Calculated properties

Compound	Symmetry	Case	Method	Remark	Result
Hf3Rh3Ni2B	P-62m	neutral B-on-Ni antisite, 27-atom cell	r²SCAN	-	average outward movement of the atoms coordinating the defect site -0.062 Å; greatest distance moved by any host atom 0.117 Å
cesium gold oxide CsAuO	I4/mmm	-	MACE-MPA-0 (machine-learned potential)	-	elastic tensor component C44 5.97 GPa; polycrystalline Poisson's ratio ν (Hill average) 0.337; polycrystalline longitudinal elastic wave velocity vl 2.254 km s⁻¹; vt (polycrystal) 1.118 km s⁻¹; Debye temperature from elastic wave velocities 122.3 K
magnesium gold bismuth telluride MgAuBiTe3	P21/m	(110) slab, slab thickness = 7.8 Å	HSE12s	doubtful: it includes the strain energy of another functional's geometry	surface energy per unit area 0.0 J m⁻²
Nb6CN5	P-6m2	Sn(Nb) center (site 1 of 3), 1 out of 24	HSE	doubtful: it includes the strain energy of another functional's geometry	energy of substitution 5.6 eV
intermetallic MoCr2	P63/mmc	neutral Va(Cr) center (12-fold site), 36-atom supercell	r²SCAN	-	average outward movement of the atoms coordinating the defect site -0.063 Å; greatest distance moved by any host atom 0.178 Å
InAl2N3	Cc	(010) surface, 14.6 Å film	SG4	-	electron affinity 3.6 eV
Ba2AgO6I	R-3	Br substituting for I, 1 in 4	r²SCAN	doubtful	energy of substitution 4.2 eV
intermetallic ZrNiAuAl	P-3m1	-	SevenNet-0 (machine-learned potential)	-	heat of formation -0.6 eV atom⁻¹